Calculated properties

Calculations on a Ga atom (bonded to 4 O; to 5 O without the defect; 3.95 Å from the defect) at an O vacancy holding one H (charge -1; as H on metal; the missing O was bonded to 2 In and 2 Ga; nearest metals Ga at 2.1 Å, In at 2.4 Å, Ga at 2.4 Å, In at 2.8 Å and In at 3.2 Å) in amorphous InGaZnO4 generated with a cooling rate of 270 K/ps with r²SCAN (remark: such values missed their lab check; a learned potential made the glass; it may ionize in a larger cell; metals trap two of the electrons, and in HSE06 such forms are almost never as stable as charge +1; includes a lasting rearrangement of the glass; the sign means little, as η is near 1) yield a ⁷¹Ga quadrupolar coupling constant C_Q of 19.3 MHz and a quadrupolar asymmetry parameter ηQ of 0.95.
With harmonic transition-state theory on rev-vdW-DF2, we obtain for decomposition of surface-bound CHCHC to CHC* and CH* on Ru/Si-terminated CsCl-type RuSi (110) (remark: this method missed its lab check on barriers) a log10(k1/s⁻¹), forward step, T = 200 °C of -1.6, a log10(k1/s⁻¹), forward step, T = 300 °C of 1.1, a log10(k1/s⁻¹), forward step, T = 400 °C of 2.9 and a log10 kb (s⁻¹ per site, unit coverages) at 300 °C of 7.8.
With r2SCAN+rVV10//rev-vdW-DF2, we obtain for HBr(ads) on Br-precovered Mo(110) with an Br areal density of 3.6 × 10^14 cm⁻² (surface cell area 1.12 nm²) (remark: the same calculation in rev-vdW-DF2 missed its lab check on clean surfaces) a ΔE_ads (negative for stable adsorption) of -0.61 eV and a change in adsorption energy relative to the clean surface (positive = weaker binding) of -0.03 eV.
Calculations on CHCHCHCHCH adsorbed at the Si-terminated (011) face of MnP-structured RhSi, with axes b < a < c with rev-vdW-DF2 yield a net Bader charge of the adsorbate of -2.00 e, a ΔΦ (after minus before adsorption) at one adsorbate per 1.58 nm² of -0.39 eV and a highest harmonic wavenumber of the adsorbate of 3042 1/cm.
With PBEsol on r2SCAN geometries, we obtain for Hf on Ti's site at the stacking fault on (001) in TiSi2 (space group Fddd) (1/4[110] translation, with b the shortest axis and c the longest) (remark: not checked against measurements) a ΔE_seg (site adjacent to the fault plane, nearest position, negative = segregation favored) of -0.041 eV and a minimum segregation energy among sites near the fault, negative if attractive of -0.059 eV.
Calculations on initially clean monoclinic HfO2(-111) with 1.5 O atoms per nm² replaced by S (1.31 nm² surface cell) with r2SCAN+rVV10 (remark: from a provisional projection) yield a pre-modification mean ICOHP of the back bonds to O that survive, at surface Hf that becomes bonded to 1 added S of -4.87 eV and an ICOHP_avg,after of retained Hf–O back bonds for surface Hf coordinated by 1 added S of -4.96 eV.
With r2SCAN+rVV10, we obtain for perovskite SrTiO3 with 3 Sr replaced by Ba in a supercell of 4 formula units (lowest arrangement found, (110) film at 0% biaxial strain, space group Pm, pseudocubic axes a ≤ b) (remark: not checked against measurements; for one orientation of the dopants; the cell is polar, so this may be a frozen ferroelectric's response; omits the quantum motion that keeps real SrTiO3 non-polar; includes local shifts around the defects) an ionic polarization P_ion (nominal charges) of 21.4 μC/cm2.
Calculations on an O atom (bonded to 3 In and 1 Ga; 4.00 Å from the defect) at an O vacancy holding two H (charge +2; as one H on metal and a hydroxyl; the missing O was bonded to 3 In and 1 Zn; nearest metals In at 2.0 Å, Zn at 2.1 Å, In at 2.3 Å, In at 2.7 Å and Ga at 3.1 Å) in amorphous In-Ga-Zn-O (In:Ga:Zn = 4:2:3) with r²SCAN (remark: such values missed their lab check; a learned potential made the glass; the sign means little, as η is near 1) yield a NQCC C_Q for ¹⁷O of 2.33 MHz and a quadrupolar asymmetry parameter ηQ of 0.92.